Simulation summary

Within r²SCAN, barium palladium oxide (Ba2PdO3) (Immm, no. 71) is found to have an electronic permittivity of 5.36, a refractive index of 2.31, a birefringence of 0.308, a reflectance below the gap of 0.157, an electronic polarisability of 14.9 Å³ per formula unit and a highest polar longitudinal frequency of 616 cm-1. Within HSE06, Sr3Ge2O7 (I4/mmm) is found to have an electronic permittivity of 3.73, a refractive index of 1.93, a birefringence of 0.009, a reflectance below the gap of 0.101 and an electronic polarisability of 16.6 Å³ per formula unit.